First-principles data

formula  case  method  remark  result
gas-phase dissociative electron attachment e⁻ + Mg(NEtMe)(OH) → Mg(OH)⁻ + NEtMe  -  ωB97M-V//ωB97X-D3(BJ)  not checked against measurements  minimum energy thermochemically required for the reaction at 0 K 1.77 eV
amorphous InGaZnO4 (cooled at 270 K/ps)  O atom (bonded to 2 In, 1 Ga and 1 Zn at 1.94 to 2.19 Å), defect-free, quenched sample 5  HSE06 on r²SCAN geometries  such values missed their lab check; a learned potential made the glass  C_Q(¹⁷O) 0.94 MHz
clean (0001) surface of ruthenium  surface Ru atom (bonded to 9 Ru, and to Br of the adsorbate; level with the adsorbate-free surface's top heavy atom; one of 3 alike) beside reacted HBr (split into Br (on Ru) and H (on Ru)), coverage 0.99 × 10¹⁴ cm⁻²  r²SCAN+rVV10  other products may be lower  smallest bonded Ru–Ru distance 2.58 Å; longest Ru-Ru bond distance 2.73 Å; interatomic distance of the Ru-Br bond (substrate to adsorbate) 2.59 Å
HCl adsorbed on dried amorphous SiO2, with strained, exposed Si and 1.4 free OH per nm²  coverage 0.69 per nm², intact  r²SCAN+rVV10  one small patch, and a learned potential made the glass; the surface is metastable, as it has a lower form  total Bader charge summed over the adsorbate atoms, net of nuclear charge -0.03 e; E_vac(after adsorption) − E_vac(before adsorption) 0.45 eV